First-principles data

Q: What does LAK on r2SCAN geometries give for an In atom (bonded to 6 O at 2.13 to 2.28 Å) in amorphous multicomponent oxide with In, Ga and Zn cations in a mole ratio of 3:1:2 (no defects, quench #1) (remark: such values missed their lab check, which had only other elements; a learned potential made the glass)?
A: The quadrupole coupling C_Q of ¹¹⁵In is 153 MHz.

Q: What does harmonic transition-state theory on rev-vdW-DF2 give for the surface reaction TiBr₄* + Al* → TiBr₃* + AlBr* on the Al-terminated Al₃Ti(110) surface (remark: this method missed its lab check on barriers; the program warned about an electronic state)?
A: The log10 of the forward rate constant in s⁻¹ (200 °C, per site at unit coverages) is 7.3, the log10 of the forward rate constant in s⁻¹ (300 °C, per site at unit coverages) is 8.3, the log10 of the forward rate constant in s⁻¹ (400 °C, per site at unit coverages) is 9.1 and the log10 of the backward rate constant in s⁻¹ (300 °C, per site at unit coverages) is 7.3.

Task: estimate the LAK on r2SCAN geometries result for an In atom (neighbours O at 2.02, 2.07, 2.11, 2.13 and 2.39 Å; nearest metal Ga at 3.01 Å; 4.32 Å from the defect) at an O vacancy (charge +1; the missing O was bonded to 1 In, 1 Ga and 1 Zn; nearest metals Ga at 1.7 Å, In at 2.2 Å, Zn at 3.0 Å, Zn at 3.4 Å and Zn at 3.8 Å) in InGaZnO₄ in a low-density amorphous state at 5.24 g/cm³ (remark: a learned potential made the glass; this form is never the stable one in HSE06).
Answer: net s spin on the atom (in its PAW sphere) 0.001 electrons, net p spin on the atom (in its PAW sphere) 0.000 electrons and net d spin on the atom (in its PAW sphere) 0.000 electrons

Q: What does DD-r2SCAN give for a platinum substitutional on gallium in GaN (spin state with total moment 2 μB for defect charge +1 and 3 μB for defect charge 0) (remark: such values missed their lab check)?
A: The vertical emission energy if radiative (electron capture at charge +1) is 1.94 eV, the vertical photoionization energy (electron release from charge 0) is 3.08 eV, the vertical emission energy if radiative (hole capture at charge 0) is 0.61 eV and the vertical photoionization energy (hole release from charge +1) is 1.75 eV.

Task: estimate the scalar-relativistic r2SCAN result for an isolated pair of neutral B and Lu atoms (lowest electronic state found).
Answer: energy of the next electron configuration found above the lowest (0.15 Å apart) 0.49 eV, energy of the next electron configuration found above the lowest (0.2 Å apart) 0.01 eV, energy of the next electron configuration found above the lowest (0.25 Å apart) 0.46 eV, energy of the next electron configuration found above the lowest (0.3 Å apart) 0.12 eV, energy of the next electron configuration found above the lowest (0.35 Å apart) 0.65 eV and energy of the next electron configuration found above the lowest (1.4 Å apart) 0.96 eV

Task: estimate the r2SCAN+rVV10//rev-vdW-DF2 result for Al(C₂H₅)₂Br(ads) on Al₃Sc(111) with Al/Sc termination (remark: the same calculation in rev-vdW-DF2 missed its lab check; some starts fell apart, so it may be short-lived).
Answer: adsorption energy (negative if bound) -1.78 eV and formation energy (against Al(s), HBr(g), CH4(g) and H2(g)) 0.23 eV

Q: What does ωB97X-D3(BJ) give for gaseous SnCl3(NSi2H6)⁺ (doublet, cation of: trichloro(disilylamido)tin) (remark: the ion is at best metastable)?
A: The Sn-Cl distance (center to ligand) is 2.252 Å, the Sn-N distance is 2.114 Å, the Cl-Sn-Cl angle is 115 degrees, the smallest Cl-Sn-N angle is 101 degrees and the largest Cl-Sn-N angle is 104 degrees.

Q: What does transition-state theory on optB88-vdW//r2SCAN+rVV10 give for methanethiol adsorbed on bare Ru(0001) (1.01 nm² cell) (remark: not checked against measurements)?
A: The Arrhenius activation energy of molecular desorption (250 °C) is 1.37 eV, the log10 of the rate constant of molecular desorption in s⁻¹ (150 °C) is 0.9, the log10 of the rate constant of molecular desorption in s⁻¹ (250 °C) is 4.0, the log10 of the rate constant of molecular desorption in s⁻¹ (350 °C) is 6.1 and the log10 of the rate constant of molecular desorption in s⁻¹ (450 °C) is 7.6.

Q: What does ωB97M-V/C-PCM//B3LYP-D4 give for the aqueous cleavage of the In-N bond of In(OH)2(H2O)-NHIn(OH)2(H2O) (a cluster model of InN) by F⁻ (3 further explicit waters, etchant at 1 mol/L, a path on which the metal first binds the new group) (remark: this method missed its lab check; the metal has fewer neighbors than in many solids, so may react far more easily than its film; the metal may hold too few waters; ωB97M-V's barriers on metals are below measured ones; forms with a further bridge, which can be much lower, were left out)?
A: The Gibbs energy barrier at 25 °C (largest rise from the reactants or any minimum reached first) is 66.5 kJ/mol and the log10 of the Eyring rate per bond in s⁻¹ (25 °C, 1 mol/L of etchant) is 1.1.

Task: estimate the r²SCAN result for an O atom (of a hydroxyl; neighbours Zn at 2.11 Å (which has 4 O), In at 2.22 Å (4 O), In at 2.26 Å (7 O); H at 0.967 Å; 0.97 Å from the defect) at interstitial H (charge -1; as a hydroxyl; nearest metals Ga at 2.4 Å, In at 2.5 Å, In at 2.6 Å, Zn at 2.7 Å and In at 3.0 Å) in amorphous In-Ga-Zn oxide (In:Ga:Zn = 2:1:1) (remark: such values missed their lab check; a learned potential made the glass; it may ionize in a larger cell; metals trap two of the electrons, and in HSE06 such forms are almost never as stable as charge +1).
Answer: quadrupole coupling C_Q of ¹⁷O -5.60 MHz and field-gradient asymmetry η 0.62

Task: estimate the HSE06 (relaxed in HSE06) result for the N_O defect in a-In-Ga-Zn-O with a cation ratio of In:Ga:Zn = 1:1:4 (relative to half a molecule each of N₂ and O₂, electron chemical potential at the CBM, O site with original nearest neighbours Ga at 1.84, 1.88 Å and Zn at 2.02, 2.25 Å) (remark: a learned potential made the glass; not checked against measurements, and a related check on crystals missed; one site in one model).
Answer: formation energy (charge +1) 5.07 eV and formation energy (charge 0) 4.65 eV

Task: estimate the B3LYP-D4/C-PCM result for the intermediate for Ta-O bond breaking in aqueous HBr etching of Ta₂O₅ (cluster model TaO(OH)₂-OTaO(OH)₂) (3 further explicit waters, etchant at 1 mol/L, its parts already together, a path on which the metal first binds the new group; at this point: with the bond whole and a new group other than water on the metal).
Answer: Ta-O distance (bond to the leaving group) 2.125 Å, Ta-Br distance (new bond) 2.692 Å and angle between the new bond and the bond to the leaving group 80 degrees